Computed values

At the r2SCAN meta-GGA level, anticotunnite Na2S shows a mean Bader basin volume (Na) of 10.0 Å³ and a mean Bader basin volume (S) of 43.4 Å³.

According to r2SCAN meta-GGA, FePd8Zn2 (Immm, orthorhombic) has a mean Bader basin volume (Fe) of 10.7 Å³, a mean Bader basin volume (Pd) of 16.3 Å³ and a mean Bader basin volume (Zn) of 10.7 Å³.

According to r2SCAN+rVV10, C5H22B11NSn (P-1, triclinic) has a mean Bader basin volume (N) of 12.0 Å³, a mean Bader basin volume (H) of 8.5 Å³, a mean Bader basin volume (Sn) of 22.5 Å³, a mean Bader basin volume (B) of 6.9 Å³ and a mean Bader basin volume (C) of 10.2 Å³.

At the r2SCAN meta-GGA level, As4ScYZr2 (P2/m, monoclinic) shows a mean Bader basin volume (Y) of 14.8 Å³, a mean Bader basin volume (Sc) of 11.5 Å³, a mean Bader basin volume (Zr) of 14.6 Å³ and a mean Bader basin volume (As) of 28.8 Å³.

At the r2SCAN meta-GGA level, Y2ScSi2 (P4/mbm) shows a mean Bader basin volume (Y) of 17.2 Å³, a mean Bader basin volume (Sc) of 18.5 Å³ and a mean Bader basin volume (Si) of 29.3 Å³.

At the r2SCAN meta-GGA level, Na3Se6V2Zr (C2/m, monoclinic) shows a mean Bader basin volume (Na) of 9.3 Å³, a mean Bader basin volume (Zr) of 13.3 Å³, a mean Bader basin volume (V) of 11.5 Å³ and a mean Bader basin volume (Se) of 32.8 Å³.

At the r2SCAN meta-GGA level, Ag12Ba2In7 (P-6, hexagonal) shows a mean Bader basin volume (Ba) of 27.6 Å³, a mean Bader basin volume (Ag) of 21.4 Å³ and a mean Bader basin volume (In) of 22.8 Å³.

At the r2SCAN+rVV10 level, Ag2Cl13 (P-1, triclinic) shows a mean Bader basin volume (Ag) of 16.7 Å³ and a mean Bader basin volume (Cl) of 27.7 Å³.